DFT results

Si(100)(2×1) with two H atoms per dimer (one on each Si), etch step (*Si)2(*SiH)SiBr + HBr(g) → (*Si)2SiBr2 + *SiH2 (HBr breaking the Si-Si dimer bond), 1.18 nm² supercell | r²SCAN+rVV10 | Δμ per cell along the outward normal (final minus initial surface, any gaseous product removed): 0.03 e Å